Simulation summary

In2 Se4 Te1 in I4/m
functional: an optimally tuned hybrid (PBE-based)
short-range HFX fraction αSR (tuned): 22.8 %
Wannier spread Ω of the orbital used for tuning: 4.35 Å²